DFT results

formula & system & method & remark & result \\
\hline
gas-phase reaction Zr(SiH3)(NMe2)3 → Zr(NMe2)3 + SiH3 & - & a collision-limit estimate on ωB97M-V//PBE0-D3(BJ) & not checked against measurements & log10 of an upper bound on the high-pressure rate constant in s⁻¹ (200 °C) -13.1; log10 of an upper bound on the high-pressure rate constant in s⁻¹ (300 °C) -7.6; log10 of an upper bound on the high-pressure rate constant in s⁻¹ (400 °C) -3.8 \\
Ca and Ti co-doped wurtzite AlN (16.7% and 16.7% of cation sites, respectively) & zero pressure, one Al$_{32}$Ca$_8$Ti$_8$N$_{48}$ SQS & r2SCAN+rVV10 & this method missed its lab check & electromechanical coupling kt² 7.5 % \\